Simulation summary

- KTlAl$_2$Cl$_8$ in Cmmm: vdW-DF-cx (remark: without LO-TO splitting) highest-frequency Γ mode without LO–TO splitting 398 cm^-1
- ScPb2SbO6 in P4/mmm, at 8 GPa: CHGNet 0.3.0 (machine-learned potential) V/N 13.2 Å3/atom
- K$_2$SrH$_2$Br$_2$ in P4/mmm, at a pressure of 2 GPa: PBEsol+D3 V/N 27.1 Å3/atom
- Li$_2$AgCl$_3$ in Immm: r2SCAN+D3(BJ) average electron effective mass 0.46 m₀
- Hf$_3$TiO$_8$ in I$\bar{4}$2m, at a pressure of 16 GPa: PET-OMAD-S+D3(BJ) (machine-learned potential) V/N 9.8 Å3/atom
- TaNb₂ReS₈ in P2/m, no. 10: r2SCAN+D3(BJ) average Nb-site bond length (6 nearest neighbors) 2.463 Å
- Sn2Si4C5Ge in P3m1, -3% biaxial strain in the (0001) plane: DFT (PBE) computed band gap 0.00 eV
- MnCoNi$_6$ in P4/mmm: PET-OMat-S (machine-learned potential) modulus of rigidity (Hill average) 89.84 GPa, E$_{VRH}$ 231.9 GPa, C$_{11}$ 335.7 GPa, C$_{12}$ 72.39 GPa, C$_{13}$ 147.6 GPa, C$_{33}$ 253.4 GPa
- CsVWO$_6$ in Imma: PBE+U formation energy per atom -2.33 eV per atom
- Ag$_4$AsCl in R$\bar{3}$m: PET-MAD-S 1.6 (machine-learned potential) (remark: without LO-TO splitting) highest-frequency Γ mode without LO–TO splitting 206 cm^-1
- ZrNb$_2$N$_3$ in Immm, (001) plane strained biaxially by -2%: r2SCAN meta-GGA unit cell dimension a 3.089 Å, lattice constant b 4.351 Å, length of lattice vector c 9.821 Å, crystal density 8.029 g/cm3, average nearest-neighbor distance ⟨d$_{NN}$⟩ 2.183 Å, minimum distance from Zr to its nearest neighbors 2.175 Å
- In$_2$Al$_5$ in C2/m: PET-OMAD-S (machine-learned potential) formation energy per atom 0.09 eV per atom
- NbTaN$_2$ in P$\bar{3}$m1: MACE-MPA-0 (machine-learned potential) C$_{44}$ 143.9 GPa, VRH Poisson's ratio 0.315, polycrystalline longitudinal sound velocity 7.319 km/s, polycrystalline transverse sound velocity 3.802 km/s, Debye temperature Θ$_D$ from the average sound velocity 571.2 K
- NiPtS$_2$ in P$\bar{3}$m1: MACE-MPA-0 (machine-learned potential) formation energy per atom -0.10 eV per atom
- LiBaBi in P$\bar{6}$m2: DFT (PBE) bulk modulus K 26 GPa
- ZnSn5O6 in Pm, at 2.5 GPa: PBE+D3(BJ) V/N 15.5 Å3/atom
- MnNi2Ge2 in Cmcm, -3% biaxial strain in the (100) plane: DFT-LDA (remark: doubtful) unit cell dimension a 4.074 Å, lattice constant b 6.470 Å, length of lattice vector c 9.328 Å, crystal density 8.579 g/cm3, average nearest-neighbor distance ⟨d$_{NN}$⟩ 2.284 Å, minimum distance from Mn to its nearest neighbors 2.457 Å
- GeSi$_2$ in Imma, at a pressure of 3 GPa: PET-OMat-S (machine-learned potential) V/N 20.6 Å3/atom
- WMoS$_2$Te$_2$ in P$\bar{6}$m2, biaxially strained by +1.6% in the (10$\bar{1}$0) plane, cell otherwise fixed: HSE06 hybrid DFT (remark: doubtful: the step to a band edge, which was taken from another method's bands, may not hold here) computed band gap 0.00 eV
- Sr2FeCuO6 in Fm-3m, +2.4% uniaxial strain along [111]: r2SCAN meta-GGA mean density of states in a window of roughly ±0.2 eV centred on E$_F$ 0.425 states/eV per atom, spin polarization near E$_F$ -46.51 %, largest local spin magnetic moment μ$_{spin}$ 2.680 μB
- AlPO4 in I-4: DFT (PBEsol) unit cell dimension a 5.051 Å, length of lattice vector c 7.417 Å, crystal density 2.141 g/cm3; vs experiment: AlPO4 (berlinite, P3121): density = 2.56 g/cm³
- Sn$_3$ZnO$_4$ in Pmm2, (001) plane strained biaxially by +1%: PBE+D3(BJ) strain energy E$_s$ 1.346 meV/atom, average of the two in-plane principal stresses (tension taken as positive) 1.457 GPa
- P$_2$O$_3$ (diphosphorus trioxide) in Fd$\bar{3}$m: r2SCAN+D4 average electron effective mass 2.69 m₀
- Sc2I3Br3 in R3: SevenNet-0+D3(BJ) (machine-learned potential) formation energy per atom -1.82 eV per atom